First-principles data

formula & space group & method & computed band-gap energy [eV] \\
\hline
Bi2B4O6Se3 & P-3 & HSE06 hybrid DFT & 1.1 \\
ThCs₂Cl₆ & Fm-3m, #225 & HSE06 hybrid DFT & 6.4 \\